Simulation summary

compound, space group, method, states at the Fermi level per eV per atom of its element (Y 4d), states at the Fermi level per eV per atom of its element (Co 3d), states at the Fermi level per eV per atom of its element (Al 3p)
Al₈Co₄Y, No. 139, r²SCAN, 0.30, 0.68, 0.16